Computed values

When Fd-3m Si_(1−x)O_x with x = 0.781% (3.9×10²⁰ substitutional O atoms per cm³) (periodic array of neutral dopants, at the undoped r2SCAN lattice, site symmetry mm2) is calculated with r²SCAN (remark: not checked against measurements), the mean nearest-neighbour distance of oxygen is 2.373 angstrom, the shortest O nearest-neighbor distance is 1.692 angstrom, the largest first-shell O–neighbor separation is 3.055 angstrom, the O displacement from the substitutional site is 1.06 angstrom, the mean bond distance between the atom to be replaced and its first neighbours in the perfect host crystal is 2.357 angstrom and the calculated bandgap shift caused solely by the dopants' lattice strain is -0.007 eV.

We ran r²SCAN on cubic BN (F-43m) with O on 6.25% of the N sites (5.3×10²¹ cm⁻³) (periodic array of neutral dopants, at the undoped r2SCAN lattice, site symmetry -43m) (remark: not checked against measurements) and found that its mean nearest-neighbour distance of oxygen is 1.670 angstrom, its O displacement from the substitutional site is 0.00 angstrom and its mean bond distance between the atom to be replaced and its first neighbours in the perfect host crystal is 1.563 angstrom.

When 4H-SiC (P63mc) doped with oxygen to 3.0×10²¹ cm⁻³ (6.25% of the silicon sites) (periodic array of neutral dopants, site beside 4 C (quasi-cubic), at the undoped r2SCAN lattice, site symmetry m) is calculated with r²SCAN (remark: not checked against measurements; the structure may be peculiar to so small a cell; another form is close in energy, and other methods may prefer it), the mean nearest-neighbour distance of oxygen is 2.164 angstrom, the shortest O nearest-neighbor distance is 1.512 angstrom, the largest first-shell O–neighbor separation is 2.816 angstrom, the O displacement from the substitutional site is 0.35 angstrom, the mean bond distance between the atom to be replaced and its first neighbours in the perfect host crystal is 1.885 angstrom and the average linear lattice strain if the cell were allowed to relax is 0.047 %.